Simulation summary

compound, space group, method, bulk modulus [GPa]
HfNb2Al4, #139, r²SCAN, 139
Ti2Ni2Zn3, R-3m, r²SCAN, 132
Cs2KCuF6, Fm-3m, r²SCAN, 41
Fe4RhIr3, #47, r²SCAN, 247
ScCoC2, #38, r²SCAN, 194
Sc4AgZn3, #123, r²SCAN, 84
V3SiN, #63, r²SCAN, 237
Al(SeO4)F, #15, r²SCAN, 80
U3O8, #65, r²SCAN+U, 182
YZr2Al6, #191, r²SCAN, 102
Ti5AlPb2, #140, r²SCAN, 105
BiMn2O2(PO4), #62, r²SCAN+U, 93